Calculated properties

## Bi₂GeSe₄ (No. 160)
r2SCAN+rVV10 and r2SCAN results
mean ε_∞: 21.08

## NH4La(SO4)2 (P21/m)
r²SCAN results
mean ε_∞: 2.70

## Ba₄Zr₃TiO₁₂ (No. 107)
r²SCAN results
mean ε_∞: 4.80
mean polar optical phonon energy: 68 meV
average phonon energy: 35 meV

## Hg₂CdS₃ (No. 9)
r2SCAN+rVV10 and r2SCAN results
mean ε_∞: 8.57

## Ge₃As₂Se₆ (No. 166)
r2SCAN+rVV10 and r2SCAN results
mean ε_∞: 40.58

## WMo₂Te₄Se₂ (No. 156)
r2SCAN+rVV10 and r2SCAN results
mean ε_∞: 13.68

## Ga₂GeTe₄ (No. 82)
r2SCAN+rVV10 and r2SCAN results
mean ε_∞: 11.50

## InSnAsSe (No. 156)
r2SCAN+rVV10 and r2SCAN results
mean ε_∞: 11.10